Calculated properties

According to harmonic transition-state theory on optB88-vdW//rev-vdW-DF2, the reaction Ru(C2H5)Cp(CO)2* → Ru(C2H5)(CO)2* + (Cp)* on Ru(0001) (remark: the same calculation in rev-vdW-DF2 missed its lab check on barriers; DFT didn't follow the whole path) has a log10 of the forward rate coefficient in s⁻¹ at 200 °C of 8.2, a log10 of the forward rate coefficient in s⁻¹ at 300 °C of 9.1, a log10 of the forward rate coefficient in s⁻¹ at 400 °C of 9.8, a log10 of the reverse rate constant in s⁻¹ at 300 °C, per site at unit coverages of -4.2 and a log10 of the probability of reaction per surface impingement from the gas at 300 °C of 0.0.
According to harmonic transition-state theory on r²SCAN+rVV10//rev-vdW-DF2, the reaction NH₃* + O* → NH₂* + OH* on Mo(110) precovered with 10.7 O per nm² (1.12 nm² cell) (remark: the same calculation in rev-vdW-DF2 missed its lab check on clean surfaces' barriers; the layer has a lower arrangement that the search missed; the layer rearranges into a higher form than its reference, and a lower one may exist) has a log10 of the forward rate constant in s⁻¹ at 200 °C, per site at unit coverages of 0.8, a log10 of the forward rate constant in s⁻¹ at 300 °C, per site at unit coverages of 2.9, a log10 of the forward rate constant in s⁻¹ at 400 °C, per site at unit coverages of 4.3 and a log10 of the reverse rate constant in s⁻¹ at 300 °C, per site at unit coverages of 4.5.
According to harmonic transition-state theory on RPBE//rev-vdW-DF2, the reaction SiH4* → SiH3* + H* on Ni-terminated δ-Ni2Si(100) (axes b < a < c) precovered with 1.9 (EtCp) per nm² (1.57 nm² cell) (remark: it may split as it lands) has a log10 of the forward rate coefficient in s⁻¹ at 200 °C of 8.8, a log10 of the forward rate coefficient in s⁻¹ at 300 °C of 9.6 and a log10 of the forward rate coefficient in s⁻¹ at 400 °C of 10.2.
According to harmonic transition-state theory on RPBE//rev-vdW-DF2, the dissociation of Al(CH₃CH(CH₂)CH₃)3Cl* into Al(CH₃CH(CH₂)CH₃)3* and Cl* on Al/Ni-terminated NiAl(110) has a log10 of the forward rate coefficient in s⁻¹ at 200 °C of 12.7, a log10 of the forward rate coefficient in s⁻¹ at 300 °C of 12.8, a log10 of the forward rate coefficient in s⁻¹ at 400 °C of 12.9 and a log10 of the reverse rate constant in s⁻¹ at 300 °C, per site at unit coverages of 12.8.
According to harmonic transition-state theory on r²SCAN+rVV10//rev-vdW-DF2, WHCl₄* + H* -> WCl₄* + H₂* on W (110) (remark: the same calculation in rev-vdW-DF2 missed its lab check on barriers; only an estimate, as no saddle converged) has a log10 of the forward rate constant in s⁻¹ at 200 °C, per site at unit coverages of 0.3, a log10 of the forward rate constant in s⁻¹ at 300 °C, per site at unit coverages of 2.7, a log10 of the forward rate constant in s⁻¹ at 400 °C, per site at unit coverages of 4.5 and a log10 of the reverse rate constant in s⁻¹ at 300 °C, per site at unit coverages of 9.0.
According to harmonic transition-state theory on r²SCAN+rVV10//rev-vdW-DF2, the reaction Ir(acac)(CO)2* → Ir(CH3C(O)CHC(CH2)O)(CO)2* + H* on Al/Ir-terminated IrAl(110) (acac: acetylacetonate) (remark: the same calculation in rev-vdW-DF2 missed its lab check on barriers) has a log10 of the forward rate coefficient in s⁻¹ at 200 °C of 5.2, a log10 of the forward rate coefficient in s⁻¹ at 300 °C of 6.3, a log10 of the forward rate coefficient in s⁻¹ at 400 °C of 7.1, a log10 of the reverse rate constant in s⁻¹ at 300 °C, per site at unit coverages of 0.7 and a log10 of the probability of reaction per surface impingement from the gas at 300 °C of 0.0.
At the harmonic transition-state theory on rev-vdW-DF2 level, the reaction cyclo[C(CH3)(SiH2)CHCHCHCH]* → (MeCp)* + SiH2* on Sc/Si-terminated ScSi(010) (axes c < a < b) (remark: this method missed its lab check on barriers; the program warned about an electronic state) shows a log10 of the forward rate coefficient in s⁻¹ at 200 °C of 9.4, a log10 of the forward rate coefficient in s⁻¹ at 300 °C of 10.1, a log10 of the forward rate coefficient in s⁻¹ at 400 °C of 10.6 and a log10 of the reverse rate constant in s⁻¹ at 300 °C, per site at unit coverages of -1.2.
At the harmonic transition-state theory on optB88-vdW//rev-vdW-DF2 level, SiBr₂I_ads → SiBr₂_ads + I_ads on silicon-terminated Mo₃Si(110) (remark: the same calculation in rev-vdW-DF2 missed its lab check on barriers) shows a log10 of the forward rate coefficient in s⁻¹ at 200 °C of 11.2, a log10 of the forward rate coefficient in s⁻¹ at 300 °C of 11.4, a log10 of the forward rate coefficient in s⁻¹ at 400 °C of 11.6 and a log10 of the reverse rate constant in s⁻¹ at 300 °C, per site at unit coverages of 11.7.
At the harmonic transition-state theory on RPBE//rev-vdW-DF2 level, SiH₂I* → SiHI* + H* on C49 TiSi₂(021) (Si-terminated, a < c < b setting) shows a log10 of the forward rate coefficient in s⁻¹ at 200 °C of 7.3, a log10 of the forward rate coefficient in s⁻¹ at 300 °C of 8.3, a log10 of the forward rate coefficient in s⁻¹ at 400 °C of 9.1 and a log10 of the reverse rate constant in s⁻¹ at 300 °C, per site at unit coverages of 5.9.
At the harmonic transition-state theory on RPBE//rev-vdW-DF2 level, N₂_ad → 2 N_ad on Ir(211) (remark: a much lower path may exist) shows a log10 of the forward rate coefficient in s⁻¹ at 200 °C of -9.5, a log10 of the forward rate coefficient in s⁻¹ at 300 °C of -5.9, a log10 of the forward rate coefficient in s⁻¹ at 400 °C of -3.3, a log10 of the reverse rate constant in s⁻¹ at 300 °C, per site at unit coverages of -5.5 and a log10 of the probability of reaction per surface impingement from the gas at 300 °C of -16.1.
According to harmonic transition-state theory on optB88-vdW//rev-vdW-DF2, the reaction SiH2* → SiH* + H* on Rh(111) (remark: the same calculation in rev-vdW-DF2 missed its lab check on barriers; a bond is so stretched that an adsorbate may be little more than its pieces; further bonds break past the saddle) has a log10 of the forward rate coefficient in s⁻¹ at 200 °C of 12.9, a log10 of the forward rate coefficient in s⁻¹ at 300 °C of 12.9 and a log10 of the forward rate coefficient in s⁻¹ at 400 °C of 12.9.
At the harmonic transition-state theory on rev-vdW-DF2 level, CH₃CH(CH₃)NCCH₃_ads → CH₃C(CH₃)NCCH₃_ads + H_ads on aluminum-terminated theta-phase CuAl₂(001) (remark: this method missed its lab check on barriers) shows a log10 of the forward rate coefficient in s⁻¹ at 200 °C of 5.3, a log10 of the forward rate coefficient in s⁻¹ at 300 °C of 6.6, a log10 of the forward rate coefficient in s⁻¹ at 400 °C of 7.5 and a log10 of the reverse rate constant in s⁻¹ at 300 °C, per site at unit coverages of 8.7.
According to harmonic transition-state theory on rev-vdW-DF2, the reaction C2H5* → C2H4* + H* on Mo/N-terminated β-Mo2N(001) (remark: this method missed its lab check on barriers) has a log10 of the forward rate coefficient in s⁻¹ at 200 °C of 9.7, a log10 of the forward rate coefficient in s⁻¹ at 300 °C of 10.3, a log10 of the forward rate coefficient in s⁻¹ at 400 °C of 10.7 and a log10 of the reverse rate constant in s⁻¹ at 300 °C, per site at unit coverages of 4.9.
At the harmonic transition-state theory on r²SCAN+rVV10//rev-vdW-DF2 level, Al(C₂H₅)₂Br* → Al(C₂H₅)Br* + C₂H₅* on Al-terminated γ-TiAl(110) (remark: the same calculation in rev-vdW-DF2 missed its lab check on barriers; no saddle, as the path falls straight to the products; the slab's lower magnetic state isn't used) shows a log10 of the forward rate coefficient in s⁻¹ at 200 °C of 12.4, a log10 of the forward rate coefficient in s⁻¹ at 300 °C of 12.4, a log10 of the forward rate coefficient in s⁻¹ at 400 °C of 12.4, a log10 of the reverse rate constant in s⁻¹ at 300 °C, per site at unit coverages of 11.6 and a log10 of the probability of reaction per surface impingement from the gas at 300 °C of 0.0.
At the harmonic transition-state theory on r²SCAN+rVV10//rev-vdW-DF2 level, dissociation of adsorbed CHNH₂ into adsorbed CHNH and an adsorbed H atom on Si-terminated PtSi(011) (axes b < a < c) (remark: the same calculation in rev-vdW-DF2 missed its lab check on barriers) shows a log10 of the forward rate coefficient in s⁻¹ at 200 °C of 5.4, a log10 of the forward rate coefficient in s⁻¹ at 300 °C of 6.7, a log10 of the forward rate coefficient in s⁻¹ at 400 °C of 7.6 and a log10 of the reverse rate constant in s⁻¹ at 300 °C, per site at unit coverages of 3.5.
According to harmonic transition-state theory on optB88-vdW//rev-vdW-DF2, surface decomposition of WOI* to WI* + O* on the Si termination of tetragonal-phase WSi₂(112) (remark: the same calculation in rev-vdW-DF2 missed its lab check on barriers; the saddle has no imaginary mode on a rigid slab; the barrier may be too low, as DFT didn't follow the whole path) has a log10 of the forward rate coefficient in s⁻¹ at 200 °C of 0.6, a log10 of the forward rate coefficient in s⁻¹ at 300 °C of 2.7 and a log10 of the forward rate coefficient in s⁻¹ at 400 °C of 4.2.
According to harmonic transition-state theory on RPBE//rev-vdW-DF2, the fragmentation of surface-bound Al(CH₃CH(CH₂)CH₃)I into AlI and CH₃CH(CH₂)CH₃ adsorbates on the aluminum-terminated (110) facet of Al₃Ti has a log10 of the forward rate coefficient in s⁻¹ at 200 °C of 6.4, a log10 of the forward rate coefficient in s⁻¹ at 300 °C of 7.4, a log10 of the forward rate coefficient in s⁻¹ at 400 °C of 8.2 and a log10 of the reverse rate constant in s⁻¹ at 300 °C, per site at unit coverages of 10.4.
At the harmonic transition-state theory on r²SCAN+rVV10//rev-vdW-DF2 level, the reaction SiCl2SiCl3* → SiCl3* + SiCl2* on Si-terminated tetragonal MoSi2(112) precovered with 3.2 CH per nm² (1.24 nm² cell) (remark: the same calculation in rev-vdW-DF2 missed its lab check on clean surfaces' barriers; the barrier may be too high, as the path starts above the reactants' lowest state; the surface itself rearranges) shows a log10 of the forward rate coefficient in s⁻¹ at 200 °C of 2.9, a log10 of the forward rate coefficient in s⁻¹ at 300 °C of 4.5 and a log10 of the forward rate coefficient in s⁻¹ at 400 °C of 5.7.